DFT results

Calculations on an In atom (bonded to 6 O; 3.50 Å from the defect) at an O vacancy (charge 0; the missing O was bonded to 4 In; nearest metals In at 1.9 Å, In at 2.3 Å, In at 2.5 Å, In at 2.7 Å and Zn at 3.1 Å) in amorphous In-Zn mixed oxide with a molar In-to-Zn ratio of 5:1 with HSE06 on r²SCAN geometries (remark: such values missed their lab check, which had only other elements; a learned potential made the glass; it may ionize in a larger cell) yield a quadrupole coupling C_Q of ¹¹⁵In of -98 MHz.
Calculations on an In atom (bonded to 5 O; 3.42 Å from the defect) at an O vacancy (charge +2; the missing O was bonded to 1 In and 2 Ga; nearest metals Ga at 1.7 Å, In at 2.4 Å, Ga at 2.9 Å, Ga at 3.0 Å and In at 3.4 Å) in a-InGaZnO (In:Ga:Zn = 3:2:1) with HSE06 on r²SCAN geometries (remark: such values missed their lab check, which had only other elements; a learned potential made the glass; includes a lasting rearrangement of the glass) yield a quadrupole coupling C_Q of ¹¹⁵In of -79 MHz.